First-principles data

- GeSi3 (space group R-3), +1% biaxial strain in the (0001) plane: r2SCAN lattice constant a 9.603 Å, lattice constant c 5.785 Å, density 3.383 g/cm³, mean distance to the nearest neighbour 2.350 Å, shortest distance from Si to its first shell of neighbours 2.323 Å, longest distance from Si to its first shell of neighbours 2.466 Å
- SnCdCu2S2Se2 (space group No. 5): r2SCAN lattice constant a 12.51 Å, lattice constant b 5.707 Å, lattice constant c 5.722 Å, density 5.281 g/cm³, mean distance to the nearest neighbour 2.381 Å, β of the conventional cell 116.7 °